Ti2WNi [P4/mmm], (110) surface, 6.6 Å film by HSE06 hybrid DFT -> electron work function 4.45 eV
Co₄LaCaAs₄(101) [P4/mmm], film 7.4 angstroms in thickness by r2SCAN meta-GGA (remark: doubtful: the cells may be in different spin or electronic states, so their differences needn't come from the stated change) -> electron work function 4.54 eV
LiCu2Si [Fm-3m], (110) surface, 4.0 Å film by HSE06 hybrid DFT -> electron work function 3.49 eV
Ga₄PtY(110) [Cmcm], film 8.1 angstroms in thickness by r2SCAN meta-GGA -> electron work function 3.84 eV
HfRhAs [P-62m], (10-10) surface, 11.4 Å film by r2SCAN+D3(BJ)-ATM -> electron work function 3.76 eV
MnP-type WP(010) [Pnma], film 9.7 angstroms in thickness by r2SCAN+SOC -> electron work function 4.54 eV
AlPt₂Mn(110) [P4/mmm], film 4.0 angstroms in thickness by DFT (PBEsol) (remark: not the ground state) -> electron work function 4.83 eV
AgAu₈Pd₂, (110)-oriented film, about 8 Å thick, orientation given in the ordered crystal's axes, with mercury in place of the outermost gold by DFT (PBEsol) -> electron work function 4.86 eV
AlLa₂Si(010) [Pmc2₁], film 18.2 angstroms in thickness by r2SCAN meta-GGA -> electron work function 3.33 eV
Zn₉CaSr₂(100) [C2/m], film 4.5 angstroms in thickness by HSE06 hybrid DFT -> electron work function 2.94 eV
Pd₂Ta(001) [I4/mmm], film 12.5 angstroms in thickness by DFT-LDA -> electron work function 5.41 eV
CuLaMg(101̄0) [P6̄2m], film 6.6 angstroms in thickness by r2SCAN meta-GGA -> electron work function 2.82 eV
Co₆Ta₂B(111) [Fm3̄m], film 8.5 angstroms in thickness by r2SCAN meta-GGA (remark: doubtful) -> electron work function 5.19 eV
GaSc₃(0001) [P6₃/mmc], film 9.8 angstroms in thickness by r2SCAN meta-GGA -> electron work function 3.72 eV
ZnBa, (110)-oriented film, ≈11-Å-thick layer by DFT (PBEsol) -> electron work function 2.54 eV
NiTiSi(101̄0) [P6̄2m], film 10.5 angstroms in thickness by BEEF-vdW -> electron work function 3.84 eV